Simulation summary

compound  space group  case  method  cell volume per atom [Å³/atom]
rhombohedral Sn2GeS6  R-3, no. 148  -  rev-vdW-DF2  21.9
Pd3In  Pm-3m  -  LDA  15.2
orthorhombic CH3SiNO  Pnma, no. 62  P = 6 GPa  PBEsol+D3(BJ)  8.7
tetragonal Fe7Pb  I4/mmm, no. 139  -  r²SCAN  13.2